Simulation summary

Crystal, Symmetry, Case, Method, Remark, Defect formation energy [eV]
ZrTiInC, P-6m2, "neutral Ti interstitial, 32-atom cell, from the pure elements", PET-MAD-S 1.6 (machine-learned potential), -, 3.76
InAl2N3, P3m1, "neutral Al vacancy (site 4 of 4), 48-atom cell, from the pure elements", WC, doubtful: it includes the strain energy of another functional's geometry, 8.20
Co4GeSi3, R3, "neutral Ge vacancy, 32-atom cell, from the pure elements", LDA, doubtful: it includes the strain energy of another functional's geometry, 2.40
TiTaNb2N4, P3m1, "neutral N vacancy (next to 3 Ta and 3 Ti), under +1.5% of biaxial strain in the (0001) plane, 32-atom cell, from the pure elements", r2SCAN, -, 3.20
wurtzite GaN, -, "neutral N(i) center, 36-atom cell, N-rich", PBE, doubtful: it includes the strain energy of another functional's geometry, 5.80
In6Ga2PAs7, Pm, "neutral P(i) center, 32-atom cell, from the pure elements", PBEsol, -, 2.17
Cd5HgS2Se4, P3m1, "neutral V(S) center (next to 1 Cd and 3 Hg), 36-atom cell, from the pure elements", PBE, doubtful, 1.08
Al2NP, P3m1, "neutral O(i) center, under -2% of biaxial strain in the (0001) plane (on the ordered crystal's own axes), 36-atom cell, from the pure elements", PBE+D3(BJ), doubtful: it includes the strain energy of another functional's geometry, -1.80
BiSb3Se4Te2, -, "neutral Se vacancy (site 2 of 4) in a sheet, 20-atom cell, from the pure elements", PBEsol, -, 1.36
SiO2, P1, "neutral H interstitial, 24-atom cell, O-rich", MACE-MPA-0 (machine-learned potential), -, 2.17
Ta2VC3, P-3m1, "neutral H(i) center, 24-atom cell, from the pure elements", SevenNet-l3i5 (machine-learned potential), -, 1.13
As2Se3, -, "neutral V(Se) center (site 1 of 2) in a sheet, 30-atom cell, As-rich", PBE, doubtful: it includes the strain energy of another functional's geometry, 0.36